## hydroxylated monoclinic ZrO2(-111), with 4.5 bridging OH per nm², surface Zr atom (bonded to 6 O, and to F of the adsorbate; 1.6 Å below the adsorbate-free surface's top heavy atom) beside intact adsorbed SF6, coverage 0.75 per nm²
PBEsol ΔSCF on r2SCAN+rVV10 geometries results
remark: its lab check passed, but had no case like this; less sure for a transition metal in a compound
core-level Zr 3d5/2 binding-energy shift (relative to the substrate's own line): -0.17 eV